Simulation summary

| Compound | Symmetry | Case | Theory | Remark | Result | experiment |
|---|---|---|---|---|---|---|
| Al3As2Sb | Immm | - | PBEsol+D3 | - | electronic density of states near the Fermi level (within about 0.2 eV) 0.351 states/eV per atom | - |
| GaLiY | C2/m, #12 | - | PBEsol+SOC | - | electronic density of states near the Fermi level (within about 0.2 eV) 0.563 states/eV per atom | - |
| D022 NbPd3 | I4/mmm, #139 | pressure: 8 GPa | mBEEF | - | electronic density of states near the Fermi level (within about 0.2 eV) 0.416 states/eV per atom; mean carrier speed at the Fermi energy 4.933 10⁵ m/s | - |
| AlCo3Ta2 | P4/mmm, #123 | - | vdW-DF-C09 | - | electronic density of states near the Fermi level (within about 0.2 eV) 0.897 states/eV per atom | - |
| CrMoN2 | P4/mmm, #123 | pressure: 3 GPa | r²SCAN | doubtful | electronic density of states near the Fermi level (within about 0.2 eV) 0.482 states/eV per atom; mean carrier speed at the Fermi energy 4.550 10⁵ m/s; spin polarisation of the electronic states near the Fermi level -14.66 %; max. atomic spin moment ms 2.673 μB | - |
| RuSiZr | P-62m, #189 | +3% uniaxial strain parallel to [11-20] | WC | - | electronic density of states near the Fermi level (within about 0.2 eV) 0.499 states/eV per atom | - |
| Se4Te3 | C2/m, #12 | pressure: 3 GPa | PBEsol+D3 | - | electronic density of states near the Fermi level (within about 0.2 eV) 0.204 states/eV per atom | - |
| Al3Ir3Si | R-3m, #166 | - | optB86b-vdW | - | electronic density of states near the Fermi level (within about 0.2 eV) 0.447 states/eV per atom | - |
| DyOSn | P4/nmm, #129 | - | PBEsol+SOC | not the ground state | electronic density of states near the Fermi level (within about 0.2 eV) 2.100 states/eV per atom; max. atomic spin moment ms 4.622 μB; maximum absolute local orbital moment 2.918 μB | - |
| CrPt4 | I4/m | - | PBEsol+SOC | not the ground state | electronic density of states near the Fermi level (within about 0.2 eV) 1.401 states/eV per atom; max. atomic spin moment ms 2.397 μB; maximum absolute local orbital moment 0.163 μB | - |
| Sc3Zn4 | I4/mmm, #139 | - | BLYP | - | electronic density of states near the Fermi level (within about 0.2 eV) 0.896 states/eV per atom | - |
| AlRh6Zr | P4/mmm, #123 | - | MS2 | - | electronic density of states near the Fermi level (within about 0.2 eV) 0.681 states/eV per atom | - |
| CaGe2P2 | R-3m | -0.8% biaxial strain in the (0001) plane | LDA | - | electronic density of states near the Fermi level (within about 0.2 eV) 0.097 states/eV per atom | - |
| AlIrRhTi | I-4m2, #119 | in the TiIrRhGa lattice | r²SCAN | - | electronic density of states near the Fermi level (within about 0.2 eV) 0.243 states/eV per atom; mean carrier speed at the Fermi energy 6.976 10⁵ m/s | - |
| AuF4Rb | P4/mmm, #123 | - | LDA | - | electronic density of states near the Fermi level (within about 0.2 eV) 0.157 states/eV per atom | - |
| Cu2NbPt5 | I4/mmm, #139 | - | r²SCAN | doubtful: the average over energy may be far from the value at the Fermi level itself, and can even change the other way | electronic density of states near the Fermi level (within about 0.2 eV) 0.425 states/eV per atom | - |
| AlAsInSb | P4/mmm, #123 | in the InGaAsSb lattice | r²SCAN | - | electronic density of states near the Fermi level (within about 0.2 eV) 0.568 states/eV per atom; mean carrier speed at the Fermi energy 6.867 10⁵ m/s | - |
| VHf2SeS5 | Cm | at 3 GPa | r²SCAN+rVV10 | - | electronic density of states near the Fermi level (within about 0.2 eV) 0.355 states/eV per atom; spin polarisation of the electronic states near the Fermi level 87.26 %; max. atomic spin moment ms 1.254 μB | - |
| hexagonal WC | P-6m2 | -1.5% uniaxial strain along [11-20] | r²SCAN | - | electronic density of states near the Fermi level (within about 0.2 eV) 0.126 states/eV per atom; total energy per atom referenced to zero strain 4.854 meV atom⁻¹; uniaxial tensile stress (negative in compression) -10.18 GPa | - |
| C2Gd | C2/c, #15 | - | r²SCAN | - | electronic density of states near the Fermi level (within about 0.2 eV) 0.281 states/eV per atom; spin polarisation of the electronic states near the Fermi level -8.87 %; modulus of rigidity (Hill average) 46.44 GPa; E_Hill 120.4 GPa; max. atomic spin moment ms 6.950 μB; polycrystalline Poisson's ratio ν (Hill average) 0.296 | - |
| MgLa2CoCu | P4/mmm | - | r²SCAN | - | electronic density of states near the Fermi level (within about 0.2 eV) 0.615 states/eV per atom | - |
| Ge3NiPt5 | Amm2, #38 | - | MS-PBEl | - | electronic density of states near the Fermi level (within about 0.2 eV) 0.279 states/eV per atom | - |
| PtSeTe | P3m1, #156 | - | LDA | - | electronic density of states near the Fermi level (within about 0.2 eV) 0.460 states/eV per atom | - |
| FePdPt6 | P4/mmm, #123 | - | LDA | - | electronic density of states near the Fermi level (within about 0.2 eV) 1.107 states/eV per atom; spin polarisation of the electronic states near the Fermi level -7.55 %; max. atomic spin moment ms 3.002 μB; MCA energy (positive for easy-axis anisotropy) 0.121 meV atom⁻¹; MAE density (easy axis if positive) 1.368 MJ/m³; orbital contribution to the magnetic moment of the most magnetic element 0.113 μB | - |
| Ba2CuO3 | Immm, #71 | +2.4% uniaxial strain parallel to [010] | PBEsol | - | electronic density of states near the Fermi level (within about 0.2 eV) 0.118 states/eV per atom; total energy per atom referenced to zero strain 3.340 meV atom⁻¹; uniaxial tensile stress (negative in compression) 2.797 GPa | - |
| Cr2MoTi2W | C2/m, #12 | in the Zr2WCr2Mo lattice | PBEsol | - | electronic density of states near the Fermi level (within about 0.2 eV) 0.600 states/eV per atom | - |
| GeSi3Zr2 | Amm2, #38 | in the W2Si3Ge lattice | AM05 | - | electronic density of states near the Fermi level (within about 0.2 eV) 0.522 states/eV per atom | - |
| AlB2-type HfB2 | P6/mmm | +3% uniaxial strain along [1-100], other dimensions held | r²SCAN-L | - | electronic density of states near the Fermi level (within about 0.2 eV) 0.108 states/eV per atom; total energy per atom referenced to zero strain 15.25 meV atom⁻¹; uniaxial tensile stress (negative in compression) 16.39 GPa | - |
| MnSi | P213 | on the lattice of WSi | revTPSS | - | electronic density of states near the Fermi level (within about 0.2 eV) 0.442 states/eV per atom; spin polarisation of the electronic states near the Fermi level -34.14 %; max. atomic spin moment ms 2.373 μB | unstrained MnSi (B20, P213): ordered moment = 0.4 μB (for Mn, approximate, helical ordered state) |
| Cu2MoPt3 | P4/mmm, #123 | (001) in-plane biaxial strain of -1% | vdW-DF-C09 | doubtful | electronic density of states near the Fermi level (within about 0.2 eV) 0.587 states/eV per atom | - |
| Ag2Al4CoNi | P4mm, #99 | in the Ru2CoNiAl4 lattice | PBEsol | - | electronic density of states near the Fermi level (within about 0.2 eV) 0.322 states/eV per atom; spin polarisation of the electronic states near the Fermi level -12.82 %; modulus of rigidity (Hill average) 74.00 GPa; E_Hill 199.2 GPa; elastic stiffness constant C11 247.9 GPa; elastic stiffness constant C12 193.3 GPa | - |
| AgNi2Sn6 | C2/m, #12 | - | r²SCAN | - | electronic density of states near the Fermi level (within about 0.2 eV) 0.430 states/eV per atom | - |